low-density amorphous InGaZnO₄ (4.75 g/cm³), O atom (bonded to 2 In, 1 Ga and 1 Zn at 2.00 to 2.17 Å), melt-quench model no. 5, without defects; r2SCAN (remark: such values missed their lab check; a learned potential made the glass); nuclear quadrupole coupling constant C_Q of ¹⁷O 1.90 MHz; η_Q 0.88